Calculated properties

At the r2SCAN-D4//ωB97X-D3(BJ) level, the gas-phase DEA reaction HfCl2(OH) + e⁻ → HfCl(OH)⁻ + Cl (remark: not checked against measurements) shows a thermodynamic threshold energy at 0 K of 4.66 eV.

According to B2GP-PLYP-D3(BJ)//ωB97X-D3(BJ), the gas-phase dissociative electron attachment e⁻ + NbF5(CO) → NbF4(CO)⁻ + F (remark: not checked against measurements) has a thermodynamic threshold energy at 0 K of 3.10 eV.

According to r2SCAN-D4//ωB97X-D3(BJ), NH2⁻ formation from InF2(NH2) by gas-phase DEA with loss of neutral InF2 (remark: not checked against measurements) has a thermodynamic threshold energy at 0 K of 2.11 eV.

At the ωB97M-V//ωB97X-D3(BJ) level, the gas-phase dissociative ionization e⁻ + SnH(OMe)3 → SnH(OMe)2 + OCH3⁺ (rearranged) + 2 e⁻ (remark: not checked against measurements) shows a thermodynamic threshold energy at 0 K of 10.40 eV.

According to B2GP-PLYP-D3(BJ)//ωB97X-D3(BJ), the gas-phase dissociative ionization e⁻ + ZnClBr → ZnBr + Cl⁺ + 2 e⁻ (remark: not checked against measurements) has a thermodynamic threshold energy at 0 K of 17.16 eV.

At the r2SCAN-D4//ωB97X-D3(BJ) level, the gas-phase dissociative ionization e⁻ + GaMe(OEt) → Ga(OEt) + CH3⁺ + 2 e⁻ (remark: not checked against measurements) shows a thermodynamic threshold energy at 0 K of 11.06 eV.

According to CCSD(T)//ωB97X-D3(BJ), the gas-phase dissociative electron attachment e⁻ + SnClBr → SnBr⁻ + Cl (remark: not checked against measurements) has a thermodynamic threshold energy at 0 K of 2.42 eV.

At the PBE0-D3(BJ)//ωB97X-D3(BJ) level, dissociative electron attachment to gas-phase RhCl(NH2) yielding Cl⁻ and Rh(NH2) (remark: not checked against measurements; a ground state's spin is unsure) shows a thermodynamic threshold energy at 0 K of -0.08 eV.

At the B2GP-PLYP-D3(BJ)//ωB97X-D3(BJ) level, the EI fragmentation TaO(NH2)2 + e⁻ → [NH2]⁺ + TaO(NH2) + 2e⁻ (gas phase) (remark: not checked against measurements) shows a thermodynamic threshold energy at 0 K of 15.76 eV.

At the CCSD(T)//ωB97X-D3(BJ) level, the gas-phase dissociative electron attachment e⁻ + Se(SiMe3)2 → Se(SiMe3)⁻ + SiMe3 (remark: not checked against measurements) shows a thermodynamic threshold energy at 0 K of 1.08 eV.

At the PBE0-D3(BJ)//ωB97X-D3(BJ) level, the gas-phase DEA reaction GeCl3Br + e⁻ → GeCl2Br⁻ + Cl (remark: not checked against measurements) shows a thermodynamic threshold energy at 0 K of -0.08 eV.

At the B2GP-PLYP-D3(BJ)//ωB97X-D3(BJ) level, the gas-phase DEA reaction SiBr2I + e⁻ → SiBr2⁻ + I (remark: not checked against measurements) shows a thermodynamic threshold energy at 0 K of 0.08 eV.

According to ωB97M-V//ωB97X-D3(BJ), the gas-phase dissociative electron attachment e⁻ + Hdmamp → (CH3)2NCH2C(CH3)2⁻ + OH (parent molecule: 1-dimethylamino-2-methyl-2-propanol) (remark: not checked against measurements) has a thermodynamic threshold energy at 0 K of 3.93 eV.

According to ωB97M-V//ωB97X-D3(BJ), the gas-phase ion-pair formation e⁻ + SiH(OEt)3 → SiH(OEt)2⁺ + OEt⁻ + e⁻ (remark: not checked against measurements) has a thermodynamic threshold energy at 0 K of 9.72 eV.

At the B2GP-PLYP-D3(BJ)//ωB97X-D3(BJ) level, the gas-phase dissociative ionization e⁻ + SiI(OMe) → Si(OMe)⁺ + I + 2 e⁻ (remark: not checked against measurements) shows a thermodynamic threshold energy at 0 K of 9.29 eV.

According to r2SCAN-D4//ωB97X-D3(BJ), the gas-phase dissociative ionization e⁻ + MoCp2H → MoCpH + Cp⁺ + 2 e⁻ (remark: not checked against measurements; a ground state's spin is unsure) has a thermodynamic threshold energy at 0 K of 13.01 eV.

According to B2GP-PLYP-D3(BJ)//ωB97X-D3(BJ), the gas-phase ion-pair formation e⁻ + Zr(NH2)2(NMe2)2 → Zr(NH2)(NMe2)2⁺ + NH2⁻ + e⁻ (remark: not checked against measurements) has a thermodynamic threshold energy at 0 K of 8.90 eV.

According to CCSD(T)//ωB97X-D3(BJ), dissociative electron attachment to gas-phase IrOF2 yielding O⁻ and IrF2 (remark: not checked against measurements; some of this molecule's thresholds have a large triples correction; includes a large, rough spin-orbit shift) has a thermodynamic threshold energy at 0 K of 2.84 eV.

At the PBE0-D3(BJ)//ωB97X-D3(BJ) level, the gas-phase ion-pair formation e⁻ + Ir(NMe2)3 → Ir(NMe2)2⁺ + NMe2⁻ + e⁻ (remark: not checked against measurements; a ground state's spin is unsure) shows a thermodynamic threshold energy at 0 K of 9.52 eV.

According to ωB97M-V//ωB97X-D3(BJ), the gas-phase dissociative ionization e⁻ + Si(vinyl)Cl → Si(vinyl)⁺ + Cl + 2 e⁻ (remark: not checked against measurements) has a thermodynamic threshold energy at 0 K of 11.18 eV.

According to B2GP-PLYP-D3(BJ)//ωB97X-D3(BJ), the gas-phase dissociative ionization e⁻ + GaCl2(OSiMe3) → GaCl2 + OSiMe3⁺ (rearranged) + 2 e⁻ (remark: not checked against measurements) has a thermodynamic threshold energy at 0 K of 10.48 eV.

At the PBE0-D3(BJ)//ωB97X-D3(BJ) level, the gas-phase dissociative ionization e⁻ + TeMe(NCO) → Te(NCO)⁺ + CH3 + 2 e⁻ (remark: not checked against measurements) shows a thermodynamic threshold energy at 0 K of 10.90 eV.

According to r2SCAN-D4//ωB97X-D3(BJ), the gas-phase dissociative ionization e⁻ + c-C2H4O → C2H3O (SMILES [CH]1CO1) + H⁺ + 2 e⁻ (parent molecule: ethylene oxide) has a thermodynamic threshold energy at 0 K of 17.81 eV.

At the PBE0-D3(BJ)//ωB97X-D3(BJ) level, the gas-phase dissociative ionization e⁻ + PhPO3H2 → C6H6O2P (SMILES O=[P](O)c1ccccc1) + OH⁺ + 2 e⁻ (parent molecule: phenylphosphonic acid) (remark: not checked against measurements) shows a thermodynamic threshold energy at 0 K of 17.82 eV.